According to ωB97M-V//ωB97X-D3(BJ), the gas-phase dissociative ionization e⁻ + ZnCl(OMe) → Zn(OMe)⁺ + Cl + 2 e⁻ (remark: not checked against measurements) has a thermochemical reaction threshold ΔE(0 K) of 12.89 eV. At the rev-vdW-DF2 on r²SCAN+rVV10 geometries level, one Ag adatom on freestanding intact graphene with the in-plane lattice expanded by 2% biaxially (remark: the same calculation in r2SCAN+rVV10 missed its lab check) shows an E_sheet + E_free atom − E_sheet+atom at the most stable site of 0.17 eV and an ETS (through-sheet penetration, free atom = 0) of 10.53 eV. At the r²SCAN + SOC + Boltzmann transport with a constant mean free path level, Rh5Y (P6/mmm) (after r2SCAN structural relaxation) (remark: the same calculation in r2SCAN missed its lab check) shows a Hall carrier concentration nH at 295 K (from the magnitude of the mean RH) of 7.86 ×10²² cm⁻³ and a carrier Hall mobility normalised to a mean free path of 1 nm at 295 K of 0.999 cm² V⁻¹ s⁻¹. According to detailed balance with unit sticking on RPBE//rev-vdW-DF2, TiCl4 adsorbed on Si/Ti-terminated C54-TiSi2(131) (axes a < b < c) (remark: the same calculation in rev-vdW-DF2 missed its lab check on binding energies) has a log10(kd/s⁻¹) for desorption at 200 °C of 1.8, a log10(kd/s⁻¹) for desorption at 300 °C of 4.4 and a log10(kd/s⁻¹) for desorption at 400 °C of 6.3. At the transition-state theory on optB88-vdW//r²SCAN+rVV10 level, the reaction O-[C3H9Si]* + HfCp2Me2 → O-Hf(C5H5)2Me* + [C3H9Si]Me (HfCp2Me2 = bis(cyclopentadienyl)dimethylhafnium) at a full inhibitor layer of (dimethylamino)trimethylsilane (bound by SiMe3(NMe2) + H* → SiC3H9* + C2H7N; 2.5 per nm²), less one molecule per cell, on amorphous HfO2 with 6.7×10¹⁴ OH/cm² (1.19 nm² surface unit cell, gas-phase pressure of 10 Pa) (remark: not checked against measurements; a higher saddle may lie on the way; an unconfirmed saddle; one patch of a glass that a learned potential made; with estimated vibrations) shows a log10 of the net rate per site in s⁻¹ at 150 °C, for this reaction in the absence of competing ones of -29.5, a log10 of the net rate per site in s⁻¹ at 250 °C, for this reaction in the absence of competing ones of -24.0 and a log10 of the net rate per site in s⁻¹ at 350 °C, for this reaction in the absence of competing ones of -20.6. According to PBEsol + Boltzmann transport, Hf2PbC (P63/mmc) (remark: the same calculation in r2SCAN missed its lab check) has an electron-phonon resistivity at 295 K along [100] of 11.7 uOhm cm, a c-axis phonon-limited resistivity at 295 K of 43.0 uOhm cm and a phonon-limited electrical resistivity at 295 K, averaged over directions of 15.4 uOhm cm. According to r²SCAN-D4//ωB97X-D3(BJ), gaseous GeCl3(OSiMe3) (name: trichloro(trimethylsiloxy)germane) (remark: not checked against measurements) has a vertical IP of 9.83 eV, an adiabatic ionization energy of 9.19 eV, an EA (vertical) of 0.32 eV, an adiabatic electron affinity of 1.80 eV and a VDE of the anion of 3.43 eV. At the transition-state theory on optB88-vdW//r²SCAN+rVV10 level, the reaction O-H* + Hf(NMe2)4 → O-Hf(NMe2)3* + HNMe2 (Hf(NMe2)4 = tetrakis(dimethylamido)hafnium) at a full inhibitor layer of aniline (bound by aniline + OH* → C6H6N* + H2O; 4.5 per nm²) on amorphous Al2O3 with 7.2×10¹⁴ OH/cm² (1.11 nm² surface unit cell, gas-phase pressure of 10 Pa) (remark: not checked against measurements; from a constrained structure, not a true saddle; one patch of a glass that a learned potential made; the final products' energy is unknown; the slab has a lower form; with estimated vibrations) shows a log10 of the net rate per site in s⁻¹ at 150 °C, for this reaction in the absence of competing ones of -119.1, a log10 of the net rate per site in s⁻¹ at 250 °C, for this reaction in the absence of competing ones of -97.4 and a log10 of the net rate per site in s⁻¹ at 350 °C, for this reaction in the absence of competing ones of -82.6. At the ωB97X-D3(BJ) level, gaseous HfCl3(OMe)⁺ (doublet, cation of: trichloro(methoxo)hafnium) shows a zero-point energy correction of 1.129 eV. According to HSE06, Ge on N's site in β-Si3N4 (P63/m) (on the N site with 3 Si neighbours at a mean 1.74 Å, net spin 0 μB at charge +3 and 1 μB at charge +2, in a metastable form at charge +2) (remark: it has rearranged away from the named sites; one charge is never the lowest (negative U); such energies were too low in their lab check) has a vertical luminescence energy for conduction-band electron capture, initial defect charge +3 of 3.41 eV, a vertical optical transition energy for electron ionization at q = +2 of 5.76 eV and an optical ionization energy (vertical) for hole detrapping from charge +3 of 2.36 eV. According to r²SCAN on r²SCAN+rVV10 geometries, Ta-for-Al substitution at the (21-30) 180° domain wall of wurtzite-structure AlN (IDB* model, kink interval 2½ cells, step mechanism: kink motion, charge: +2, wall area per defect: 82 Å²) (remark: not checked against measurements; uncorrected for its images' field, which can attract the wall) has an E_bind (defect–wall, positive when attractive) of 0.098 eV and a magnitude of the energy change of the defect from one domain to the other of 0.000 eV. According to B2GP-PLYP-D3(BJ)//ωB97X-D3(BJ), the gas-phase dissociative ionization e⁻ + GaMe3(NH3) → GaMe2(NH3) + CH3⁺ + 2 e⁻ (remark: not checked against measurements) has a thermochemical reaction threshold ΔE(0 K) of 13.08 eV. At the ωB97M-V/SMD//B3LYP-D4 level, the third transition state in the aqueous oxidation of the Si-Si bond of SiF-Si at a corner of a ten-atom cage cut from silicon and capped with H, as on a (111) face (a cluster model of silicon) by HO2⁻ (3 further explicit waters, etchant at 1 mol/L, multistep oxidation; at this point: Si-O forms, O-O breaks and H transfer) shows an intrinsic atomic orbital (IAO) charge on the Si center of 1.12 e and a charge of the departing Si atom in the intrinsic atomic orbital basis of -0.22 e. At the LDA level, wurtzite Al0.67Sc0.33N doped with Hf (12.5% of cation sites), charge-compensated by cation vacancies (4.17% of cation sites) (stress-free, Al24Sc16Hf6N48 SQS supercell, one configuration) (remark: the same calculation in r2SCAN+rVV10 missed its lab check) shows an ε∞ perpendicular to c of 5.86 and an extraordinary component of the high-frequency dielectric tensor, E ∥ c of 6.42. According to r²SCAN+rVV10 on rescaled PBEsol geometries, the (221) surface of Rh (Fm-3m) (unreconstructed, vicinal to (111)) (remark: not checked against measurements; run without spin, though a magnetic state lies lower) has a workfunction of 4.88 eV. When Rh (fcc, Fm-3m) is measured, the work function is 4.8 eV (photoelectric). At the r²SCAN ΔSCF on r²SCAN+rVV10 geometries level, a C atom (in a molecule with no bond to the surface; bonded to 2 C; one of 2 alike) of intact adsorbed 3-hexyne on a-SiO2 with OH coverage of 4.1 nm⁻² (adsorption density 0.69 nm⁻²) (remark: not checked against measurements; one small patch, and a learned potential made the glass; the surface is metastable, as it has a lower form) shows a core-level C 1s binding-energy shift (relative to C bonded to 2 C in gaseous hexyne) of 0.56 eV, an initial-state part of the C 1s shift (relative to C bonded to 2 C in gaseous hexyne) of 1.36 eV and a final-state (screening) part of the C 1s shift (relative to C bonded to 2 C in gaseous hexyne) of -0.80 eV. According to PBEsol, Sc,F-codoped polar orthorhombic ZrO2 (Pca2₁) with Sc on 6.25% of cation sites and F on 3.12% of anion sites (stress-free, Zr30Sc2O62F2 SQS supercell, one configuration) (remark: not checked against measurements) has an a-axis lattice parameter of 5.254 Å, a unit-cell dimension along the b axis of 5.048 Å and a unit-cell parameter c of 5.075 Å. According to a mean-field microkinetic model on r²SCAN+rVV10//rev-vdW-DF2 (worse than guessing on published processes), thermal ALD of Ni2Si on Ni-terminated δ-Ni2Si(100) (axes b < a < c) from Ni(Me-amd)2, then SiH3CH3 (doses: 10 Pa for 2 s then 100 Pa for 10 s, with 5 s purges, Me-amd: N,N'-dimethylacetamidinate) (remark: this model missed its lab check; growth from the precursor alone may be false; the precursor already loosens a ligand as it lands; the model has no sink for the precursor's carbon, so any that stays limits growth; saturation is unsure, as dense layers rebuild the surface; unlimited, CVD-like growth from an endless supply of gas, off the film's composition, with solid C favoured) has a net Ni loading per cycle at T = 100 °C of 55 atoms/nm², a net Si loading per cycle at T = 100 °C of 0.25 atoms/nm², a net Ni loading per cycle at T = 200 °C of 15000 atoms/nm², a net Si loading per cycle at T = 200 °C of 4500 atoms/nm², a net Ni loading per cycle at T = 400 °C of 130000 atoms/nm² and a net Si loading per cycle at T = 400 °C of 270000 atoms/nm². At the r²SCAN+rVV10 level, Ge-doped t-Hf0.5Zr0.5O2 (P42/nmc, 6.25% Ge on cation sites) (εxx = εyy = 0% referred to the polar phase's (111) plane, this phase's own lowest-energy orientation, one SQS realization, Hf15Zr15Ge2O64) (remark: not checked against measurements) shows a pseudocubic lattice parameter, shortest axis of 5.043 Å, a second-longest pseudocubic lattice parameter of 5.063 Å and a maximum pseudocubic lattice parameter of 5.210 Å. According to ωB97M-V//ωB97X-D3(BJ), the gas-phase dissociative ionization e⁻ + c-C6H12 → C6H11 (SMILES [CH]1CCCCC1) + H⁺ + 2 e⁻ (parent molecule: cyclohexane) has a thermochemical reaction threshold ΔE(0 K) of 17.63 eV. According to HSE06 on r²SCAN geometries, a Zn atom (neighbours O at 1.94, 2.00, 2.02 and 2.21 Å; H at 1.69 Å; nearest metal In at 2.91 Å; 1.69 Å from the defect) at interstitial H (charge 0; as H on metal; nearest metals Zn at 1.7 Å, In at 2.2 Å, Zn at 2.6 Å, Ga at 3.0 Å and Ga at 3.2 Å) in amorphous multicomponent oxide with In, Ga and Zn cations in a mole ratio of 5:1:3 (remark: a learned potential made the glass; the structure isn't a minimum in HSE06; this form is never the stable one in HSE06) has a s-orbital spin population in the atom's PAW sphere of -0.009 electrons, a p-electron spin moment of the atom within its PAW sphere of 0.010 electrons and a d contribution to the atomic spin moment inside the PAW sphere of 0.071 electrons. According to HISS, the point defect Ta_i in 4H-carborundum (P6_3mc) (net magnetization 1 μB (q = +2), 0 μB (q = +1)) has a ΔQ (+2/+1) of 1.42 amu^½ Å and a peak atomic displacement for the +2/+1 charge-state pair of 0.09 Å. According to PBE0-D3(BJ)//ωB97X-D3(BJ), the dissociative (e,2e) reaction of gas-phase HOF leading to neutral OH and the F⁺ ion (remark: not checked against measurements) has a thermochemical reaction threshold ΔE(0 K) of 19.37 eV. According to r2SCAN, O vacancy with added F near the amorphous SiO2/amorphous InGaZnO4 interface (model 2) (in the amorphous InGaZnO4, 3.2 Å away from interface 1) (remark: one site in one model; shallow levels aren't counted; includes a wider rearrangement of the stack) has a stable charge q between the valence and conduction band edges of a-InGaZnO4 of 1 e. According to CCSD(T)//ωB97X-D3(BJ), the gas-phase dissociative ionization e⁻ + AlH3(SMe2) → AlH2(SMe2)⁺ + H + 2 e⁻ (remark: not checked against measurements) has a thermochemical reaction threshold ΔE(0 K) of 9.17 eV. According to r²SCAN+rVV10, polar orthorhombic (Pca21) HfO2 with Sn on 25% of the cation sites (stress-free, Hf24Sn8O64 SQS supercell, one configuration) (remark: not checked against measurements) has a mean optical dielectric constant of 4.68. At the ωB97M-V/C-PCM//B3LYP-D4 level, the aqueous cleavage of the Si-H bond of Si(SiH3)F2-H (a cluster model of silicon) by F⁻ (3 further explicit waters, etchant at 1 mol/L, an alternative to the lowest path found, associative path) (remark: this method missed its lab check) shows a Gibbs energy of activation at 25 °C taken as the largest increase from the reactants or any preceding minimum of 102.9 kJ mol⁻¹. According to DLPNO-CCSD(T)/CBS//B3LYP-D4 plus ωB97M-V/SMD solvation, the aqueous cleavage of the Si-H bond of Si(BH3⁻)(SiH3)(OH)-H (a cluster model of silicon with boron) by HF (3 further explicit waters, etchant at 1 mol/L, associative path) (remark: this method missed its lab check; the change with temperature is unreliable) has a base-10 logarithm of the per-bond Eyring rate in s⁻¹ at 80 °C and an etchant concentration of 1 mol L⁻¹ of -6.8. At the PBEsol + Boltzmann transport with a constant mean free path level, Cr3Si-type RhNb3 (after r2SCAN structural relaxation) (remark: the same calculation in r2SCAN missed its lab check) shows a weak-field ordinary Hall coefficient at 295 K of -0.263 ×10⁻¹⁰ m³/C. At the r²SCAN+rVV10 level, a free-standing (111) slab of polar orthorhombic (Pca21) Hf0.5Zr0.5O2 with 5 cation layers ([001] polar axis, Hf and Zr on alternating atomic planes, NH3 adsorbed on both surfaces at 3 per 45 Å² each) (remark: not checked against measurements) shows a film-center polar displacement along the bulk polar direction divided by the bulk polar displacement of 83 %, a magnitude of the in-plane cation off-centering relative to the anions at the slab center of 0.239 Å and a u_cation − u_anion at the slab center, projected on the normal pointing to the positive face of 0.071 Å. According to HSE06, the point defect Ru_Al in ordered Sc0.125Al0.875N (Cm) (ordered alloy, Wyckoff position 2a, coordinated by 4 N at an average distance of 1.91 Å) (remark: less sure for a partly filled d or f shell; a charge may not be stable; the carriers may be the host's own; the host's gap may be too narrow) has a (2+/3+) charge transition level above the VBM of 0.05 eV and a (2+/3+) charge transition level below the CBM of 5.33 eV. According to transition-state theory on r²SCAN+rVV10, MoCl5 adsorbed on a full inhibitor layer of pentanenitrile (bound by BuCN → C5H8N* + ½ H2; 2.7 per nm²) on bare W(110) (1.48 nm² cell) (remark: not checked against measurements; with estimated vibrations) has an Arrhenius activation energy of molecular desorption at 400 °C of 2.02 eV, a log10 of the prefactor of molecular desorption in s⁻¹ at 400 °C of 18.7, a log10(k_des/s⁻¹) for molecular desorption at 250 °C of -0.8, a log10(k_des/s⁻¹) for molecular desorption at 400 °C of 3.6 and a log10(k_des/s⁻¹) for molecular desorption at 550 °C of 6.3.